Calculated properties

A (010)-oriented surface of monoclinic Cu₂NiPt (space group Cm) (film thickness 4.0 Å) was studied in BLYP (remark: doubtful: it includes the strain energy of another functional's geometry), where its E_surf equals 1.52 J m⁻².

Within SevenNet-0 (machine-learned potential), a (110)-oriented surface of tetragonal ordered Sc₀.₈Al₀.₂N (space group I4/mmm) (film thickness 6.6 Å) is found to have an E_surf of 1.02 J m⁻².

A (0001)-oriented surface of hexagonal GaRu₃ (space group P6₃/mmc) (film thickness 4.3 Å) was studied in GGA-PBEsol, where its E_surf equals 1.91 J m⁻².

Within PW91, a (010)-oriented surface of rhombohedral ordered Sn₀.₅Ge₀.₅Se₀.₅Te₀.₅ (space group R3m) (film thickness 6.3 Å) (remark: doubtful: it includes the strain energy of another functional's geometry) is found to have an E_surf of 0.34 J m⁻².